Crystal; Space group; Case; Theory; Remark; Result
tetragonal Si₂C(110) slab; I4₁/amd, no. 141; 4.6 Å thick layer; HSE03; -; conduction band minimum below the vacuum level 5.14 eV
monoclinic scandium gallium nitride (ScGaN₂); Cm, no. 8; gallium-site aluminum (Al_{Ga}) (site 2 of 2), sublattice concentration 1/8; HSE06; -; "calculated largest energy gap near the Fermi level 3.106 eV; calculated HOMO-LUMO gap 3.106 eV"
rhombohedral magnesium lead sulfide (MgPbS₂); R3̄m, no. 166; (112̄0) facet, 3.9 Å thick layer; r²SCAN+rVV10; -; IP 5.61 eV
orthorhombic TiV₅ intermetallic; Cmmm, no. 65; (100) facet, 8.6 Å thick layer; HSEsol; -; calculated energy gap 0.00 eV
rhombohedral hafnium zirconium oxide (HfZr₃O); R3̄m, no. 166; oxygen-site selenium (Se_{O}), sublattice concentration 1/7; SevenNet-l3i5 (machine-learned potential); -; energy of substitution 4.78 eV
tetragonal titanium tungsten germanide (Ti₂WGe₂); P4/mbm, no. 127; (101) facet, 12.3 Å thick layer; BEEF-vdW; -; calculated energy gap 0.00 eV
tetragonal TiCr₂Pt₉ intermetallic; P4/mmm, no. 123; -; PBEsol; -; "lattice parameter a 3.878 Å; cell parameter along the c axis 11.62 Å"
δ-WC; -; tungsten-site iron (Fe_{W}), sublattice concentration 1/18; r²SCAN; doubtful: the average over energy may be far from the value at the Fermi level itself, and can even change the other way; DOS near E_F (about ±0.4 eV) 0.152 states/eV per atom
monoclinic cesium lead zinc sulfide (Cs₂PbZn₂S₄); C2/m, no. 12; -; HSE06; -; calculated energy gap 2.35 eV
monoclinic bismuth aluminum gallium oxide (Bi₄AlGa₃O₁₂); P2, no. 3; -; SevenNet-0 (machine-learned potential); -; mean atomic volume 14.3 Å³ per atom
Ti5Si2Bi; Fmmm; -; r²SCAN; -; "lattice parameter a 9.400 Å; b-axis length 9.402 Å; cell parameter along the c axis 12.24 Å"
cubic SrCa₇ intermetallic; Fm3̄m, no. 225; strontium-site barium (Ba_{Sr}), sublattice concentration 1/4; PBEsol; -; DOS near E_F (about ±0.4 eV) 1.244 states/eV per atom
CsNaCuP; P21/m; -; PBEsol; -; formation enthalpy -0.31 eV/atom
cubic barium hafnium oxide (Ba₆HfO₈); Fm3̄m, no. 225; neutral barium self-interstitial (Baᵢ), pure-element reservoirs, 30-atom supercell; MACE-MPA-0+D3(BJ) (machine-learned potential); -; ΔE_f 0.18 eV
η2-AlCu; -; -; HSE06; -; DOS near E_F (about ±0.4 eV) 0.174 states/eV per atom
orthorhombic tantalum ruthenium arsenide (Ta₂Ru₅As); Pbam, no. 55; tantalum-site niobium (Nb_{Ta}), sublattice concentration 1/8; PBEsol; -; energy of substitution 0.19 eV